| Formula | Case | Theory | Closest Mo···H contact, Mo of the molecule to H of an inhibitor [Å] | Precursor Mo height relative to the top of the undisturbed layer (highest heavy atom) [Å] | Bader charge of the adsorbate [e] |
|---|---|---|---|---|---|
| W(110), with half a layer of O in threefold hollows (2×1) | MoO2Cl2 adsorbed on a full inhibitor layer of aniline (bound by aniline → C6H6N* + ½ H2; 3.5 per nm²), 1.70 nm² cell | r2SCAN+rVV10 | 3.18 | 2.7 | -0.21 |